Formula, Space group, Case, Method, Remark, On-site force constant of Sr (softest direction) [eV/Å²], On-site force constant of Sr (intermediate direction) [eV/Å²], On-site force constant of Sr (stiffest direction) [eV/Å²]
diamond-cubic germanium, "Fd-3m, cubic", "Sr_{Ge}, charge state -2, Sr relaxed off-center, resembling an interstitial–vacancy pair", HSE06, "its small supercell probably lowers the symmetry; from a small supercell, whose images affect the defect strongly; rough, as an atom is too loosely held to be harmonic", 3.1, 3.7, 11.1
beta-silicon nitride, -, "Sr_{Si}, charge state -2, Sr relaxed off-center, resembling an interstitial–vacancy pair", PBEsol, its small supercell probably lowers the symmetry, 6.1, 10.3, 20.0